Calculated properties

gaseous Cu2(C10H17N2)2 in the saturated vapor over solid Cu2(C10H17N2)2 (C10H17N2 has SMILES CC1(C)CC2CC(C)(C)[N-]C2=N1), crystalline molecular solid, Pbca phase, Z = 4 per primitive cell / r2SCAN-D4//rev-vdW-DF2 (remark: the same calculation in rev-vdW-DF2 missed its lab check on differences between like compounds; melting and decomposition are ignored; this method overstates metal-organics' vapor pressures, on average over tenfold) / mole fraction in the saturated vapor at a total pressure of 1 Torr 1
OH adsorbed on TiN(111) terminated by a NH monolayer that continues the N sublattice, molecular adsorption, coverage 1.08 nm⁻² / rev-vdW-DF2 (remark: an idealized termination; a bond of the surface opens) / d$_{min}$(O_ads-Ti_surf) 1.83 angstrom
diamond cubic silicon, V$_\text{Si}$–H$_\text{i}$, spin-1/2 center with charge 0, near-Cs symmetry / r2SCAN on HSE06 geometries / integrated spin density summed over all H sites 0.05 electrons / integrated spin density summed over all Si sites 0.95 electrons
a 2-atom Rh cluster on bare NiAl(110), unreacted with the surface / r2SCAN+rVV10 (remark: this method missed its lab check) / energy of the heaped or upright form less the flat-lying form 2.89 eV
gaseous bis(1-dimethylamino-2-methyl-2-propoxo)nickel (Ni(dmamp)2), C atom (bonded to 2 H, N and C; one of 2 alike), isolated-molecule calculation / RPBE ΔSCF on r2SCAN+rVV10 geometries (remark: its lab check passed, but lacked some of these elements) / C 1s binding energy (referenced to the vacuum level, calibrated to one measured line) 290.65 eV / ΔBE(C 1s) vs. gas-phase CH$_4$ (reference C bonded to 4 H) -0.19 eV
a-In-Zn-O (cation ratio In:Zn = 1:2), In atom (bonded to 6 O; to 5 O without the defect; 2.77 Å from the defect) at interstitial H (charge -1; as a hydroxyl; nearest metals In at 2.6 Å, Zn at 2.7 Å, In at 2.8 Å, Zn at 2.8 Å and Zn at 2.9 Å) / DFT (r2SCAN) (remark: such values missed their lab check, which had only other elements; a learned potential made the glass; metals trap two of the electrons, and in HSE06 such forms are almost never as stable as charge +1; includes a lasting rearrangement of the glass) / quadrupole coupling constant C_Q of ¹¹⁵In -191 MHz / asymmetry η$_Q$ of the quadrupole coupling tensor 0.29
OH⁻-mediated Si–Ge bond scission in the SiGe model cluster SiH$_2$(GeH$_3$)-GeH$_3$ in water, associative pathway, 3 additional explicit waters, etchant concentration 1 mol/L / ωB97M-V/SMD//B3LYP-D4 (remark: this method missed its lab check) / electronic energy of the reactant complex relative to the isolated reactants -22.1 kJ/mol / electronic energy change from the separated reactants to the first transition state (forming the Si-O bond) -16.6 kJ/mol / electronic energy of formation of the first intermediate (adduct) from the isolated reactants -40.2 kJ/mol / electronic energy of the post-cleavage intermediate Int2 (new ligand on the central atom) relative to the separated-reactant asymptote -52.3 kJ/mol / E$_{elec}$(TS3, H transfer) − ΣE_elec(isolated reactants) -25.1 kJ/mol / ΔE$_{elec}$ of the product complex vs. separated reactants -107.5 kJ/mol
the reaction SiF2I2* → SiF2I* + I* on Si-terminated NiSi2(111) / harmonic transition-state theory on rev-vdW-DF2 (remark: this method missed its lab check on barriers) / log10(k$_f$/s⁻¹) at 200 °C 9.9 / log10(k$_f$/s⁻¹) at 300 °C 10.4 / log10(k$_f$/s⁻¹) at 400 °C 10.7 / log₁₀(k_−1/s⁻¹), reverse step, per site with θ = 1 for each reacting adsorbate, T = 300 °C 0.7 / log10 of the reactive sticking coefficient at 300 °C -2.9
gaseous AsOCl, name: chlorooxoarsenic / ωB97M-V//ωB97X-D3(BJ) / O 2p weight in the hole orbital created by vertical ionization 64 % / Cl 3p weight in the hole orbital created by vertical ionization 21 % / As 4s weight in the hole orbital created by vertical ionization 8 % / As 4p weight in the hole orbital created by vertical ionization 5 % / RMS radius of the orbital vacated by vertical ionization 1.7 angstrom
interstitial O at the coincidence interface of Al-terminated θ-CuAl2(001) with O-terminated α-quartz SiO2(0001), solute coverage 1 atom per 1.08 nm², 3:5 coincidence cell, 15° rotation, SiO$_2$ strained 3.5% and -0.4% / DFT (r2SCAN) (remark: not checked against measurements; an idealized interface, with no sites tried inside the SiO2; the partner has distorted; the conductor would break within itself first; the fracture surfaces are metastable; the bare oxygen-rich face may have a lower form) / E$_{seg}$^FS, interstitial solute from bulk CuAl$_2$ to the CuAl$_2$ fracture surface (negative = bound) -0.63 eV
amorphous phase of In-Ga-Zn-O with 1:4:1 cation stoichiometry, O atom (neighbours Ga at 1.81 Å (which has 4 O), Ga at 1.84 Å (4 O), Ga at 2.01 Å (5 O); 2.26 Å from the defect) at an O vacancy holding one H (charge +1; as H on metal; the missing O was bonded to 3 Ga; nearest metals Ga at 1.8 Å, Ga at 2.0 Å, Ga at 2.1 Å, Ga at 2.8 Å and Ga at 3.4 Å) / DFT (r2SCAN) (remark: not checked against measurements; a learned potential made the glass; without the cell's charged background, about 0.2 eV higher per unit of positive charge; with the core hole its sign may differ) / initial-state ΔBE(O 1s) vs. the O mean in the defect-free film 0.43 eV / ΔE$_B$(O 1s, initial state) with respect to the same site in the defect-free cell 0.85 eV
clean C54 TiSi$_2$(001) surface, F atom (bonded to C; F-C 1.34 Å; one of 2 alike) of intact adsorbed hexafluoroacetylacetone (enol), at a coverage of 0.64/nm² / r2SCAN on r2SCAN+rVV10 geometries (remark: the thin slab distorts; the surface is metastable, as it has a lower form) / F Bader charge (ground state) -0.66 e / F Bader charge (core-hole state, incl. hole charge) 0.04 e / increase in the adsorbate's Bader electron population with the core hole (an overestimate of the charge transfer) 0.44
4H-silicon carbide, Cu$_\text{C}$ center, 4H polytype, C k site, charge state +3, Cu relaxed off-site, free-carrier scattering neglected, defect concentration 1×10²⁰ cm⁻³, directionally averaged / HSE06 (partly with r2SCAN force constants) + T-matrix and Boltzmann transport (remark: the same calculation in r2SCAN missed its lab check on dopants that give free carriers; may not be converged in the phonon mesh; from a small supercell, whose images affect the defect strongly) / lattice thermal conductivity at 300 K with defect scattering from the mass difference only 231 W/(m·K)
the aqueous cleavage of the Si-N bond of Si(CH3)(NH2)2-NHSiH3 (a cluster model of SiCN) by water, 3 further explicit waters, in pure water, associative path / ωB97M-V/C-PCM//B3LYP-D4 (remark: this method missed its lab check) / ΔG‡ of TS4 (Si–N bond scission) measured from the separated reactants at 25 °C 36.1 kJ/mol / G$_{rel}$ of the product complex (25 °C, reference: infinitely separated reactants) -24.4 kJ/mol
the reaction Al(iPr-amd)(C2H5)2* → Al(C2H5)2* + iPr-amd* on Al/Co-terminated CoAl(110), iPr-amd: N,N'-diisopropylacetamidinate / r2SCAN+rVV10//rev-vdW-DF2 (remark: this method puts whole depositions too far uphill; the slab's lower magnetic state isn't used) / reaction energy relative to isolated adsorbed species, without coadsorbate interactions -0.67 eV
HfO$_2$:Ni (6.25 cat%) in the monoclinic P21/c phase with compensating V_O on 3.12% of sites, fully relaxed Hf$_{30}$Ni$_2$O$_{62}$ supercell, one special quasi-random structure / hybrid DFT (HSE06) (remark: not checked against measurements) / calculated VBM–CBM gap (counting any defect levels) 4.5 eV
Pca2₁ Hf$_{0.5}$Zr$_{0.5}$O$_2$ with 6.25% Sr on cation sites, compensated by vacancies on 3.12% of O sites, one Hf$_{15}$Zr$_{15}$Sr$_2$O$_{62}$ quasi-random supercell as a single-domain (111) film, equibiaxial strain of +2%, Voigt axes set with 1 on the long axis and 3 on the polarization vector counted from the fluorite structure / DFT (r2SCAN) (remark: not checked against measurements; the polar phase is strongly distorted) / d$_{33}$,f along the film normal 1.47 pm/V
CH$_2$CHCH$_2$/CoSi$_2$(111) (Si-terminated) / rev-vdW-DF2 (remark: this method missed its lab check) / formation energy w.r.t. CH$_4$(g) + H$_2$(g) 2.45 eV
hydroxylated bixbyite Y$_2$O$_3$ (111) surface, bridging OH density 3.1 nm⁻², following replacement of 0.5 OH nm⁻² by Cl, surface unit cell of 1.94 nm² / r2SCAN+rVV10 / vacuum level shift relative to the unmodified surface, referenced to the electrostatic potential deep in the slab 0.34 eV
amorphous HfO2 with 6.7 OH per nm², (cyclopentadienyl)tris(dimethylamido)hafnium adsorbed on a full inhibitor layer of ethanethiol (bound by EtSH + OH* → C2H5S* + H2O; 3.3 per nm²), 1.19 nm² cell / transition-state theory on ωB97M-V//r2SCAN+rVV10 (remark: not checked against measurements; one patch of a glass that a learned potential made; with estimated vibrations) / activation energy for molecular desorption from the Arrhenius equation at 250 °C 0.93 eV / 150 °C rate constant for desorption as the intact molecule, as log10(k/s⁻¹) 8.0 / 250 °C rate constant for desorption as the intact molecule, as log10(k/s⁻¹) 10.2 / 350 °C rate constant for desorption as the intact molecule, as log10(k/s⁻¹) 11.6
gas-phase dissociative ionization e⁻ + BCl2(OtBu) → BCl2 + OtBu⁺ (rearranged) + 2 e⁻ / ωB97M-V//ωB97X-D3(BJ) (remark: not checked against measurements) / 0 K thermochemical threshold energy 11.72 eV
an O vacancy with added H and F near the interface of amorphous HfO2 on amorphous InGa3Zn2O8, 0.2 Å into the amorphous HfO2 from interface 1 / hybrid DFT (HSE06) (remark: one site in one model) / net spin magnetic moment in charge state +2 0.00 Bohr magnetons
a-In$_2$O$_3$, O atom (bonded to 4 In; to 3 In without the defect; 2.50 Å from the defect) at interstitial H (charge -1; as H on metal; nearest metals In at 1.8 Å, In at 2.0 Å, In at 2.8 Å, In at 3.2 Å and In at 3.3 Å) / HSE06 on r2SCAN geometries (remark: such values missed their lab check; a learned potential made the glass; usually not the lowest form at this charge) / ¹⁷O quadrupole coupling C_Q (eQV_zz/h) 4.20 MHz
the gas-phase dissociation CaBr⁺ → Ca + Br⁺ / ωB97M-V//ωB97X-D3(BJ) (remark: not checked against measurements) / fragmentation energy at 0 K 9.17 eV